crystal; space group; theory; formation energy [eV per atom]
Cu4VO4; C2/c; r²SCAN+U; -1.14
Co2PdZn2; I4/mmm; PBEsol; -0.20
K3Cu2O5; Cmmm; r²SCAN+U; -1.02
TlInSiF6; Fmm2; r²SCAN+rVV10; -2.82
BaSrIn4; Imm2; r2SCAN; -0.62
MnFeAl2; Pmmm; r2SCAN; -0.26
Ge2Si3Se5; P-1; r²SCAN+rVV10; -0.34
MgFeCu2; P4/nmm; r2SCAN; 0.01